| Crystal | Symmetry | System | Functional | Remark | Result | experiment |
|---|---|---|---|---|---|---|
| sperrylite (As2Pt) | - | - | r2SCAN+rVV10 | - | computed widest band gap in the vicinity of the Fermi level 0.446 eV; computed occupied-unoccupied gap 0.446 eV | band gap = 0.8 eV (thermal gap) |
| beta-Ge3N4 | P63/m | (0001) surface, 7.8 Å film | HSE06+D3(BJ) | - | CBM depth below vacuum 4.95 eV | - |
| Pb3SeTe2(10-10) surface | P-3m1 | film 11.6 angstroms in thickness | GGA-PBEsol | - | CBM depth below vacuum 4.17 eV | - |
| Pd2Si | I4/mmm | substitutional gold on the palladium site, doped at 1 in 16, biaxially strained by +1.5% in the (001) plane | PW91 | doubtful: it includes the strain energy of another functional's geometry | energy of substitution 1.18 eV | - |
| MoN3TaW | R3 | substitutional niobium on the molybdenum site, 1 in every 4 substituted | GGA-PBEsol | - | length of lattice vector a 4.996 angstrom; unit-cell edge length c 8.556 angstrom; average distance from the dopant site to its 6 nearest neighbors 2.193 angstrom; volume change per atom 0.529 % | - |
| Al2CuNi(100) surface | Imm2 | film 5.5 angstroms in thickness | GGA-PBEsol | - | mean nearest-neighbour (NN) spacing 2.376 angstrom; film thickness measured between the outermost atomic centers 4.371 angstrom; shortest interatomic contact 2.353 angstrom | - |
| Pt3Se5Te | P3m1 | neutral selenium-site vacancy (site 5 of 5), 36-atom supercell, referenced to the pure elements | GGA-PBE | doubtful: it includes the strain energy of another functional's geometry | E_f 1.51 eV | - |
| ordered GaAs0.5P0.5(010) surface | Cm | film 11.7 angstroms in thickness | GGA-PBE | - | VBM depth below vacuum 5.17 eV | - |
| HfSnZrTiS8 | P2/m | - | PBE+D3(BJ) | - | average volume per atom 21.0 Å³/atom | - |
| RuAl | R-3m | neutral Ru-on-Al antisite, under +1% of biaxial strain in the (111) plane, 32-atom cell, Ru-rich | GGA-PBEsol | - | E_f 1.10 eV | - |
| S7SeSn2Zr2 | Cm | neutral tin antisite on the sulfur site (site 2 of 5), 24-atom supercell, referenced to the pure elements | PET-OMat-S (machine-learned potential) | - | E_f 0.36 eV | - |
| NbS2(001) surface | P4_2/mnm | film 6.6 angstroms in thickness | GGA-PBEsol | - | mean nearest-neighbour (NN) spacing 2.337 angstrom; film thickness measured between the outermost atomic centers 5.242 angstrom; shortest interatomic contact 2.256 angstrom | - |
| Cs2LiO4V | Cmc2_1 | - | GGA-PBEsol | doubtful | hole effective mass (harmonic mean over directions) 4.292 m0 | - |
| ordered InSe0.5S0.5 | - | substitutional antimony on the selenium site in a sheet, Sb doping level: 11.1% | GGA-PBE | - | net spin magnetization integrated over the cell 1 μB; largest atomic spin magnetic moment 0.196 μB | - |
| Ga3Ti(111) surface | Pm-3m | film 4.5 angstroms in thickness | PET-OMat-S (machine-learned potential) | - | surface energy per unit area 0.85 J/m^2 | - |
| LaAuSn | P63mc | Li substituting for Au, under +1.2% of biaxial strain in the (0001) plane, 8.33% Li | GGA-PBEsol | - | density of states N(E) averaged over approximately E_F ± 0.4 eV 0.222 states/eV per atom | - |
| 1T-Se2Ta | - | substitutional phosphorus on the selenium site, biaxial ε_∥ = -3% on (0001), 25% P | r2SCAN+rVV10 | - | density of states N(E) averaged over approximately E_F ± 0.4 eV 0.387 states/eV per atom | - |
| In2Ni3Sb2 | - | (001)-oriented film, thickness ≈ 10 Å, indices referred to the ordered cell | GGA-PBE | doubtful | density of states N(E) averaged over approximately E_F ± 0.2 eV 0.644 states/eV per atom | - |
| TiCo2Al | P4/mmm | (110) surface, 4.1 Å film | GGA-PBEsol | - | surface energy per unit area 2.10 J/m^2 | - |
| orthorhombic GaLiS2(100) surface | - | film 6.5 angstroms in thickness | MACE-MPA-0 (machine-learned potential) | - | surface energy per unit area 0.46 J/m^2 | - |
| orthorhombic H2Sr | - | substitutional potassium on the strontium site, 1 in every 8 substituted | GGA-PBEsol | - | computed widest band gap in the vicinity of the Fermi level 1.676 eV; computed occupied-unoccupied gap 0.000 eV | - |
| Ge3Pt4SiTi4 | Amm2 | substitutional hafnium on the titanium site (site 2 of 3), 1 in every 8 substituted | HSE | - | computed widest band gap in the vicinity of the Fermi level 1.662 eV; computed occupied-unoccupied gap 1.662 eV | - |
| AlGaScTa(110) surface | Pmm2 | film 4.7 angstroms in thickness | GGA-PBEsol | - | surface energy per unit area 1.60 J/m^2 | - |
| Ag3Cu3Sn2 | Pmm2 | neutral tin-site vacancy (site 2 of 2), (100) biaxial strain ε = -0.75% (indexed on the ordered crystal's axes), 32 atoms per cell | LDA | - | density of states N(E) averaged over approximately E_F ± 0.4 eV 0.282 states/eV per atom | - |